First-principles data

Compound, Symmetry, Functional, Result
Bi2VSe4, C2/m, r2SCAN+rVV10, hole effective mass along b 1.9 m_0; effective hole mass 12° away from the [101] direction 2.8 m_0; mh* along [10−1] 4.5 m_0
CsAgScCl6, C2, r2SCAN+rVV10, hole effective mass along b 2.6 m_0; effective hole mass 13° away from the [101] direction 11 m_0; effective hole mass 6° away from the [10−1] direction 25 m_0